Simulation summary

We ran rev-vdW-DF2 on Zr substituting for one Al atom at a depth of 5.4 Å in Al-terminated Al₃Ti(110) (remark: this method missed its lab check on pure metals) and found that its substitution energy (Zr taken from solid Zr, Al returned to solid Al) is 1.20 eV.
When La-doped polar orthorhombic ZrO₂ (Pca2₁) with La on 6.25% of cation sites and charge-compensating vacancies on 1.56% of O sites ((111) film, -2% biaxial strain, Zr₃₀La₂O₆₃ SQS cell, homogeneous polarization switching via Pbcm with O crossing the cation planes) is calculated with r2SCAN+rVV10 (remark: this method missed its lab check; real films switch at far lower fields), the intrinsic coercive field from the path's steepest slope (forward) is 12.8 MV/cm and the intrinsic coercive field from the path's steepest slope (backward) is 12.7 MV/cm.
We ran r2SCAN on HSE06 geometries on the Ti_Hf–Zr_Hf pair in monoclinic hafnium dioxide (charge -1, spin 1/2, about C1 symmetry, nucleus: Zr with 7 O at 2.03 to 2.29 Å, part of the defect, 3.85 Å from the atom with the most spin) (remark: hardly checked against measurements for such a metal; the isotropic part is numerically unsure by about 3 MHz; the isotropic part lacks core polarization; in a test radical the isotropic part was over 25% off the all-electron value) and found that its isotropic ⁹¹Zr hyperfine coupling a is 0.76 MHz.
We ran r2SCAN on an O atom (bonded to 2 In and 2 Zn; 3.45 Å from the defect) at an O vacancy holding one H (charge +1; as H on metal; the missing O was bonded to 1 In and 3 Zn; nearest metals Zn at 1.7 Å, In at 1.9 Å, Zn at 2.2 Å, Zn at 2.7 Å and In at 3.3 Å) in amorphous In-Zn mixed oxide with a molar In-to-Zn ratio of 1:2 (remark: such values missed their lab check; a learned potential made the glass) and found that its quadrupole coupling C_Q of ¹⁷O is -2.86 MHz and its field-gradient asymmetry η is 0.43.
We ran r2SCAN on a Zn atom (bonded to 4 O; 2.87 Å from the defect) at interstitial H (charge +1; as a hydroxyl; nearest metals In at 2.5 Å, Ga at 2.5 Å, Zn at 2.9 Å, In at 2.9 Å and In at 3.1 Å) in In-Ga-Zn oxide (amorphous, 5:1:3 metal atomic ratio) (remark: not checked against measurements; a learned potential made the glass; includes a lasting rearrangement of the glass; without the cell's charged background, about 0.2 eV higher per unit of positive charge; with the core hole its sign may differ) and found that its initial-state Zn 1s binding-energy shift (relative to its element's mean in the defect-free film) is 0.51 eV and its initial-state Zn 1s binding-energy shift (relative to the same atom without the defect) is 0.13 eV.
We ran HSE06 on r2SCAN geometries on a Zn atom (neighbours O at 1.91, 1.96, 1.98 and 2.19 Å; nearest metal Zn at 2.87 Å; 4.74 Å from the defect) at an O vacancy holding one H (charge 0; as H on metal; the missing O was bonded to 1 Ga and 3 Zn; nearest metals Zn at 1.6 Å, Ga at 1.9 Å, Zn at 2.3 Å, Zn at 2.3 Å and Ga at 3.2 Å) in amorphous Ga-Zn mixed oxide with a molar Ga-to-Zn ratio of 1:5 (remark: not checked against measurements; a learned potential made the glass; it may ionize in a larger cell; the isotropic part lacks core polarization; this form is never the stable one in HSE06) and found that its isotropic ⁶⁷Zn hyperfine coupling is 11.1 MHz, its principal ⁶⁷Zn hyperfine value (smallest in size) is 10.6 MHz, its principal ⁶⁷Zn hyperfine value (middle in size) is 11.2 MHz and its principal ⁶⁷Zn hyperfine value (largest in size) is 11.6 MHz.
When the Ga_Zn–V_Zn pair in ZnO (zinc(II) oxide) (total magnetization (μB): 2 for q = +1, 1 for q = 0) is calculated with HSE06, the transition level above valence band (+1/0) is 0.44 eV and the transition level below conduction band (+1/0) is 2.10 eV.
We ran r2SCAN+rVV10 on one NH3 molecule in a-SiCN:H (21 at.% H, Si₄₆N₃₂C₂₆H₂₈) (at one cell's bottleneck, in a ring of 10 Si, 6 C and 4 N atoms, centred 1.79 Å from the nearest atom of the undisturbed glass, closest contact H to N 1.85 Å) (remark: not checked against measurements; the glass is a bond-switching model; for the intact gas, which may also react with the glass; counted from a lower form of the glass) and found that its barrier to diffusion (highest point of the easiest path through the glass, relative to the lowest site) is 2.21 eV.
We ran ωB97M-V/SMD//B3LYP-D4 on hydrolysis of the In–O bond in the In₂O₃ cluster model In(OH)F(H₂O)-OIn(OH)₂(H₂O) by H2O in aqueous solution (hydrolysis in pure water, 3 additional explicit water molecules) (remark: this method missed its lab check; the change with temperature is unreliable; the metal has fewer neighbors than in many solids, so may react far more easily than its film; the metal may hold too few waters; ωB97M-V's barriers on metals are below measured ones; forms with a further bridge, which can be much lower, were left out) and found that its Gibbs energy barrier at 80 °C (largest rise from the reactants or any minimum reached first) is 39.0 kJ/mol, its log10 of the Eyring rate per bond in s⁻¹ (80 °C, in pure water) is 7.1, its Gibbs energy barrier at 160 °C (largest rise from the reactants or any minimum reached first) is 40.9 kJ/mol and its log10 of the Eyring rate per bond in s⁻¹ (160 °C, in pure water) is 8.0.
We ran DD-r2SCAN on the Si_Al–Zr_Al pair in sapphire (aluminium oxide) (global-minimum configuration found for each charge state) (remark: not checked against measurements) and found that its relaxation volume (charge -2, Fermi level at the valence band top) is 26.2 Å³, its relaxation volume (charge -2, Fermi level at the conduction band bottom) is 10.1 Å³, its slope of the formation energy with tensile biaxial strain in the (001) plane (charge -2, Fermi level at the valence band top) is -1138 meV/% and its slope of the formation energy with tensile strain under uniaxial stress along [100] (charge -2, Fermi level at the valence band top) is -401 meV/%.
When the band of the Al-N stretch of N bonded to Al and two C (mixed with the symmetric N-C stretch of CH3 bonded to N; one mode per cell) at the reacting site after the step SiMe3(NMe2) → SiMe3* + NMe2* on pristine AlN(10-10) (supercell cross-section 0.9 nm²) is calculated with r2SCAN+rVV10 (remark: the product may have lower forms), the harmonic wavenumber is 633 cm-1 and the harmonic wavenumber with D in place of H is 594 cm-1.
We ran ωB97M-V/C-PCM//B3LYP-D4 on In-P bond oxidation in an aqueous medium with H₂O₂ as the oxidizing agent (InP represented by an In(OH)₂(H₂O)-PH₂ cluster) (4 additional explicit waters, etchant concentration 1 mol L⁻¹, via a stepwise oxidation mechanism, not the lowest route located) (remark: this method missed its lab check; probably too high, as this functional overestimates saddles with a long O-O bond; the metal has fewer neighbors than in many solids, so may react far more easily than its film; the metal may hold too few waters; ωB97M-V's barriers on metals are below measured ones) and found that its Gibbs energy barrier at 25 °C (largest rise from the reactants or any minimum reached first) is 126.3 kJ/mol.
When the Mn_Ga–Sn_Ga pair in GaN (gallium(III) nitride) (charge +1, spin 2, about C1 symmetry, nucleus: Ga with 4 N at 1.94 to 1.95 Å, 3.18 Å from the atom with the most spin) is calculated with HSE06 (remark: the isotropic part lacks core polarization), the isotropic ⁶⁹Ga hyperfine coupling a is 16.4 MHz and the axial ⁶⁹Ga hyperfine coupling b (A∥ = a + 2b) is 1.22 MHz.
When O absorbed interstitially below the stepped Ir(211) surface (weakest-bound of 4 O_ads per cell (5.5 nm⁻²) taken to its lowest-energy site with depth between 2.15 and 4.3 Å, the rest remaining O_ads) is calculated with r2SCAN+rVV10 on rescaled rev-vdW-DF2 geometries (remark: the same calculation in rev-vdW-DF2 missed its lab check on pure metals), the energy relative to O on the surface is 3.24 eV.
We ran r2SCAN on Zn at the coincidence interface of Mo(110) with Si-terminated 3C-SiC(111) (most stable site, one solute atom per 0.84 nm², matched at 6:5 surface cells, rotated by 19.5°, SiC strained by 2.3% and 0.2%) (remark: an idealized interface, with no sites tried inside the SiC) and found that its shortest Zn-Mo distance from the solute is 2.55 Å, its Bader charge of the Zn solute is -0.31 e and its Voronoi volume of the Zn solute is 16.0 Å³.
We ran RPBE on V at the Σ5 (310)[001] symmetric tilt grain boundary in bcc Mo (one solute atom per 0.78 nm²) (remark: the same calculation in r2SCAN missed its lab check) and found that its segregation energy from a substitutional site in bulk Mo (negative if bound) (most stable site) is 0.05 eV.
We ran r2SCAN with HSE06 band edges on an Arᵢ center in rhombohedral perovskite lanthanum aluminum oxide (dopant-favourable growth limit, μ_Ar − μ_Ar(elemental) = 0 eV) (remark: a lower state may be missing; not checked against measurements) and found that its formation energy with Fermi level at valence band top (charge +2) is 6.00 eV, its formation energy with Fermi level at valence band top (charge +1) is 8.73 eV, its formation energy with Fermi level at valence band top (charge 0) is 10.67 eV and its formation energy with Fermi level in mid gap is 10.67 eV.
When a Wᵢ center in magnesium zinc selenide (MgZnSe₂) in P-4m2, no. 115 (alloy with an ordered atomic arrangement) is calculated with r2SCAN+rVV10 (remark: the spin is unsure; a lower state may be missing), the local moment on the W atom (charge +2, in its PAW sphere) is 1.65 μB, the local moment on the W atom (charge +1, in its PAW sphere) is 0.88 μB and the local moment on the W atom (charge -1, in its PAW sphere) is 0.87 μB.
We ran r2SCAN on a Zn atom (bonded to 4 O; 3.01 Å from the defect) at interstitial H (charge +1; as a hydroxyl; nearest metals Ga at 2.4 Å, Zn at 2.6 Å, Ga at 2.7 Å, Ga at 2.9 Å and Zn at 3.0 Å) in In-Ga-Zn oxide (amorphous, 1:3:2 metal atomic ratio) (remark: not checked against measurements; a learned potential made the glass; without the cell's charged background, about 0.2 eV higher per unit of positive charge; with the core hole its sign may differ) and found that its initial-state Zn 1s binding-energy shift (relative to its element's mean in the defect-free film) is -0.36 eV and its initial-state Zn 1s binding-energy shift (relative to the same atom without the defect) is 0.06 eV.
We ran LAK with a full core hole on r2SCAN geometries on an O atom (of a hydroxyl; neighbours In at 2.13 Å (which has 5 O), In at 2.14 Å (6 O); H at 0.965 Å; 0.96 Å from the defect) at interstitial H (charge +1; as a hydroxyl; nearest metals In at 2.6 Å, In at 2.7 Å, Zn at 3.0 Å, Zn at 3.6 Å and Zn at 3.8 Å) in amorphous InGaZnO4 of low density (4.75 g/cm³) (1 eV broadening, energy scale calibrated to ZnO's measured peak) (remark: such values missed their lab check; a learned potential made the glass) and found that its onset of the O K-edge absorption (where the cross-section reaches 0.25 Mb) is 532.97 eV, its centroid of the O K-edge absorption (over 528 to 548 eV) is 539.03 eV, its peak energy of the O K-edge absorption (1st of 2 peaks) is 534.6 eV and its peak energy of the O K-edge absorption (2nd of 2 peaks) is 541.9 eV.
When a gain peak (mostly the rock of CH3 bonded to O) in the infrared difference spectrum (after less before, reacting groups only, field normal to the surface, 20 cm-1 line width) of the step O-H* + Hf(MeCp)2Me(OMe) → O-Hf(MeCp)Me(OMe)* + MeCpH on SiO₂(101) (α-cristobalite, 4.9 single silanols/nm²) (supercell cross-section 1.6 nm²) is calculated with r2SCAN+rVV10 (remark: such values missed their lab check in r2SCAN+rVV10; the product may have lower forms), the harmonic wavenumber is 1183 cm-1.
We ran rev-vdW-DF2 on the band of the rock of CH3 bonded to three Ru (the lower in wavenumber of 2 such; one mode per cell) at the reacting site after the step OMe* → O* + CH3* (earlier: OMe is adsorbed alone) on pristine Ru(0001) slab (supercell cross-section 1.0 nm²) (remark: such values missed their lab check in r2SCAN+rVV10; the product may have lower forms) and found that its harmonic wavenumber is 437 cm-1.
When the reaction TaI* → Ta* + I* on Si-terminated TaSi₂(10-12) precovered with 15.7 Si per nm² (cell cross-section 1.53 nm^2) is calculated with RPBE//rev-vdW-DF2 (remark: the surface itself rearranges; the layer rearranges into a lower form than its reference; an adsorbed state may be short-lived; counts from the reactant's rearranged layer; the top may be too high, as its layer is in a higher form than the reactant's; the layer is metastable), the reverse activation barrier from the separately adsorbed products is 0.04 eV.
We ran r2SCAN+rVV10 on tetragonal (P42/nmc) Hf0.5Zr0.5O2 with uncompensated vacancies on 1.56% of the O sites (clamped to the polar phase's (001) plane at 0% biaxial strain, in its own lowest orientation, one quasi-random Hf16Zr16O63 cell) (remark: this method missed its lab check) and found that its energy relative to the polar Pca21 film is 56.6 meV per formula unit.
We ran r2SCAN on an O atom (bonded to 1 In and 3 Zn; 3.43 Å from the defect) at interstitial H (charge +1; as a hydroxyl; nearest metals Zn at 2.4 Å, Zn at 2.5 Å, Zn at 2.5 Å, Zn at 2.6 Å and Zn at 2.6 Å) in amorphous In-Zn mixed oxide with a molar In-to-Zn ratio of 1:5 (remark: such values missed their lab check; a learned potential made the glass; includes a lasting rearrangement of the glass) and found that its quadrupole coupling C_Q of ¹⁷O is 2.08 MHz and its field-gradient asymmetry η is 0.89.
When the metal atom (of those within 4 Å) whose 1s level changes most at interstitial H (charge +1) in In-Ga-Zn oxide (amorphous, 1:3:6 metal atomic ratio) is calculated with r2SCAN ΔSCF (remark: not checked against measurements; a learned potential made the glass; without the cell's charged background, about 0.2 eV higher per unit of positive charge; some sites include a lasting rearrangement of the glass), the core-level Ga 2p binding-energy shift (relative to its element's mean in the defect-free film, mean over 6 sites where that is Ga) is 0.21 eV, the core-level Ga 2p binding-energy shift (relative to its element's mean in the defect-free film, lowest of 6 sites where that is Ga) is 0.02 eV and the core-level Ga 2p binding-energy shift (relative to its element's mean in the defect-free film, highest of 6 sites where that is Ga) is 0.44 eV.
When initially bare ZrN(100), after replacing 4.8 N per nm² by 2 O each (0.84 nm² cell) is calculated with r2SCAN+rVV10 (remark: a rebuilt layer, which a real surface needn't reach), the mean Bader charge before the modification (lifted surface Zr bonded to 3 O of the added atoms) is 2.00 e, the mean Bader charge after the modification (lifted surface Zr bonded to 3 O of the added atoms) is 2.46 e, the mean length of the intact back bonds to N before the modification (lifted surface Zr bonded to 3 O of the added atoms) is 2.293 Å and the mean length of the intact back bonds to N after the modification (lifted surface Zr bonded to 3 O of the added atoms) is 2.109 Å.
We ran HSE06 on a Mn_Si center in zinc blende SiGe (ordered alloy, q = -1, S = 2, approximately Cs symmetry) (remark: may be spin-contaminated) and found that its net spin on all the Ge atoms is -0.41 electrons, its net spin on all the Mn atoms is 4.46 electrons and its net spin on all the Si atoms is -0.06 electrons.
When a Ni_Nb center in NbN (niobium mononitride) in P-6m2, no. 187 is calculated with RPBE on r2SCAN geometries (remark: not checked against measurements), the solution energy (against bulk Ni and bulk Nb) is 3.21 eV.
We ran r2SCAN on Si₂N₂O (disilicon dinitride oxide) in Cmc2₁, no. 36 (sinoite, cell setting a > b > c, stretched along [010] with the remaining stresses relaxed) and found that its volume change (at 1% tensile strain) is 0.7 %, its volume change (at 2.5% tensile strain) is 1.6 %, its volume change (at 5% tensile strain) is 3.1 %, its volume change (at 7.5% tensile strain) is 4.3 %, its volume change (at 10% tensile strain) is 5.3 % and its volume change (at 12.5% tensile strain) is 6.3 %.
When the band of the O-H stretch of OH bonded to three La (one mode per cell) at the reacting site after the step O-H* + HfCl4 → O-HfCl3* + HCl on hydroxylated h-La₂O₃(0001) (10.0 OH nm⁻²) (supercell cross-section 1.2 nm²) is calculated with r2SCAN+rVV10 (remark: one of several forms of this termination; the product may have lower forms), the mean length of the stretching bonds is 0.964 Å and the Cartesian force constant between the bond's two atoms (along the bond) is 49.1 eV/Å².
When the Ti_Zr–Fᵢ pair in monoclinic zirconium oxide in P2₁/c, no. 14 (global-minimum configuration found for each charge state) is calculated with r2SCAN (remark: not checked against measurements), the transition level above valence band (-1/-2) is 3.47 eV, the pressure coefficient of the transition level's height above the valence band (-1/-2) is 22 meV/GPa and the pressure coefficient of the transition level's depth below the conduction band (-1/-2) is -22 meV/GPa.